First-principles data

AuCuIn₂Sn₆ [C2]
functional: GGA-PBE
remark: doubtful
density of electronic states g(E) within roughly 0.2 eV on either side of the Fermi level: 0.418 states/eV per atom

ordered In₀.₂₅Al₀.₇₅As₀.₂₅Sb₀.₇₅ [R3m]
functional: SevenNet-l3i5 (machine-learned potential)
second-order elastic constant C44: 15.02 GPa
Poisson's ratio (Hill): 0.339
theoretical Vickers hardness (Hv, empirical model): 2.568 GPa
longitudinal acoustic velocity (polycrystalline average): 3.985 km/s
transverse wave speed cT in a polycrystalline solid: 1.968 km/s
Debye temperature from elastic constants: 211.5 K

Si₇C [Amm2]
functional: GGA-PBE
calculated band gap Eg: 0.0 eV

ordered ZnSe₀.₅Te₀.₅ [R-3m]
functional: optB86b-vdW
density of electronic states g(E) within roughly 0.2 eV on either side of the Fermi level: 0.315 states/eV per atom
mean magnitude of the group velocity on the Fermi surface: 6.243 10⁵ m/s